Pt7InGe2Bi2 (space group I4/mmm) by r²SCAN → interband ε2 (0.5 eV) 113, interband ε2 (0.75 eV) 46, interband ε2 (1 eV) 34, interband ε2 (1.25 eV) 31, interband ε2 (1.5 eV) 28, interband ε2 (2 eV) 25
C₁₆H₈Br₂N₂ (space group #9) by r2SCAN+rVV10 → nearest neighbours (C–H) 1.08 Å, nearest neighbours (C–N) 1.16 Å, nearest neighbours (C–C) 1.34 Å, nearest neighbours (C–Br) 1.87 Å
AuRhNiZr (space group #47) by r²SCAN → mean Bader basin volume (Zr) 12.2 Å³, mean Bader basin volume (Ni) 12.8 Å³, mean Bader basin volume (Rh) 17.1 Å³, mean Bader basin volume (Au) 19.2 Å³
Ag₃Y₂Ba (space group #123) by r²SCAN → volume 26.6 Å³ per atom
ZrH₂Cl₃ (space group #194) by r2SCAN+rVV10 → quadrupole coupling size (H) 0.224 MHz, highest NQR line (H) 0.168 MHz, field gradient Vzz (Cl) -4.05 ×10²¹ V/m², field gradient's asymmetry (Cl) 0.38, quadrupole coupling size (Cl) 7.99 MHz, highest NQR line (Cl) 4.09 MHz
CrAl₂Li₃O₆ (space group #12) by r2SCAN+U → energy above hull 6 meV/atom, density 3.73 g/cm³
Ge2IBr3 (space group C2/m) by r2SCAN+rVV10 → hole mass (along b) 1.4 m_e, hole mass (at 16° from the normal to the ab plane) 1.7 m_e, hole mass (at 16° from a) 2.2 m_e
Ir₅Ca₂Si₄ (space group #69) by r²SCAN → electrons per atom (filled shells, Ir 5d) 8.2, band centre from the Fermi level (filled shells, Ir 5d) -3.44 eV, electrons per atom (filled shells, Si 3p) 2.8, band centre from the Fermi level (filled shells, Si 3p) -4.61 eV
Ga₃AgCs₂F₁₂ (space group #166) by r²SCAN → volume 15.9 Å³ per atom
AlFe₈Ta₂Ti (space group #156) by r²SCAN → plasma frequency 2.62 eV, rms Fermi velocity 2.28 ×10⁵ m/s, resistivity times mean free path 17.4 ×10⁻¹⁶ Ω m², lowest plasma frequency 2.55 eV, highest plasma frequency 2.77 eV, resistivity times mean free path along best axis 15.4 ×10⁻¹⁶ Ω m²
Ti₂Sc (space group #59) by r²SCAN → field gradient Vzz (Sc) 2.64 ×10²¹ V/m², field gradient's asymmetry (Sc) 0.72, quadrupole coupling size (Sc) 14.0 MHz, highest NQR line (Sc) 2.84 MHz
Fe₁₁MoC₄ (space group #1) by r²SCAN → mean Bader charge (Mo) 0.77 e, mean Bader charge (Fe) 0.43 e, mean Bader charge (C) -1.37 e